We ran DFT (r2SCAN) on Ba₂C₁₀LaO₃ [Pmm2, no. 25] (species: CO) and found that its CO release energy is 3.85 eV per molecule and its mass loss as CO in the first decomposition step is 3.9 %.